Calculated properties

BaSrIn<sub>2</sub>O<sub>6</sub> (Fm-3m)
functional: HSE06
enthalpy of formation: -1.62 eV per atom

YPdGa<sub>2</sub> (R-3m)
functional: vdW-DF3-opt1
enthalpy of formation: -0.75 eV per atom

Cd<sub>2</sub>Sn<sub>2</sub>S<sub>3</sub>Se (Cm)
functional: WC
remark: doubtful: it includes the strain energy of another functional's geometry
enthalpy of formation: -0.49 eV per atom

Ba<sub>3</sub>SSe<sub>2</sub> (C2/c)
functional: PBEsol
enthalpy of formation: -2.10 eV per atom